Crystal & Space group & System & Theory & Result \\
\hline
gamma-titanium aluminide & P4/mmm, No. 123 & at 6 GPa & PBE & basal-plane ρλ 7.924 10⁻¹⁶ Ω m²; c-axis resistivity–mean free path product 10.01 10⁻¹⁶ Ω m² \\
D022 tantalum trialuminide & I4/mmm, No. 139 & - & PBEsol & basal-plane ρλ 56.13 10⁻¹⁶ Ω m²; c-axis resistivity–mean free path product 40.67 10⁻¹⁶ Ω m² \\
delta-AuSn & P6₃/mmc, No. 194 & at 4 GPa & PBEsol & basal-plane ρλ 10.11 10⁻¹⁶ Ω m²; c-axis resistivity–mean free path product 11.66 10⁻¹⁶ Ω m² \\
gamma-molybdenum monocarbide & P-6m2, No. 187 & - & PBE & basal-plane ρλ 15.61 10⁻¹⁶ Ω m²; c-axis resistivity–mean free path product 19.07 10⁻¹⁶ Ω m² \\
AgGaTe2 & R-3m & - & PBEsol & basal-plane ρλ 10.77 10⁻¹⁶ Ω m²; c-axis resistivity–mean free path product 12.23 10⁻¹⁶ Ω m² \\
VWCO & R3m & - & PBE & basal-plane ρλ 7.482 10⁻¹⁶ Ω m²; c-axis resistivity–mean free path product 88.68 10⁻¹⁶ Ω m² \\
Ir2GeSi & P4/mmm & - & PBEsol & basal-plane ρλ 10.31 10⁻¹⁶ Ω m²; c-axis resistivity–mean free path product 6.997 10⁻¹⁶ Ω m² \\
TaInO₂ & P-6m2, No. 187 & - & PBE & basal-plane ρλ 10.99 10⁻¹⁶ Ω m²; c-axis resistivity–mean free path product 130.4 10⁻¹⁶ Ω m²; ν (Hill average) 0.266; polycrystalline P-wave velocity 4.229 km/s; speed of sound (shear waves, polycrystal) 2.389 km/s; elastic Debye temperature θD 325.4 K \\
ZrRuNiSi₂ & I-4m2, No. 119 & - & PBE & basal-plane ρλ 15.88 10⁻¹⁶ Ω m²; c-axis resistivity–mean free path product 8.938 10⁻¹⁶ Ω m²; ν (Hill average) 0.284; polycrystalline P-wave velocity 6.634 km/s; speed of sound (shear waves, polycrystal) 3.643 km/s; elastic Debye temperature θD 493.6 K \\
NbVC2 & R3m & on the lattice of NbSiC2 & PBEsol & basal-plane ρλ 10.86 10⁻¹⁶ Ω m²; c-axis resistivity–mean free path product 12.70 10⁻¹⁶ Ω m² \\
ordered Nb₀.₅Ta₀.₅C & R3m, No. 160 & - & PBEsol & basal-plane ρλ 10.61 10⁻¹⁶ Ω m²; c-axis resistivity–mean free path product 10.62 10⁻¹⁶ Ω m² \\
diniobium carbide & P-3m1, No. 164 & - & PBEsol & basal-plane ρλ 19.48 10⁻¹⁶ Ω m²; c-axis resistivity–mean free path product 19.73 10⁻¹⁶ Ω m² \\